Calculated properties

| Crystal | Case | Method | Remark | Quadrupole coupling C_Q of ²H [MHz] | Field-gradient asymmetry η |
|---|---|---|---|---|---|
| InGaZnO₄ in the amorphous state | H atom (neighbours Zn at 1.65 Å (which has 4 O), Zn at 1.67 Å (3 O); nearest O at 2.68 and 2.70 Å) at an O vacancy holding one H (charge +1; as H on metal; the missing O was bonded to 2 Ga and 1 Zn; nearest metals Zn at 2.2 Å, Ga at 2.2 Å, Ga at 2.4 Å, Zn at 2.8 Å and Ga at 3.2 Å) | LAK on r²SCAN geometries | such values missed their lab check, which had only other elements; a learned potential made the glass | 0.074 | 0.26 |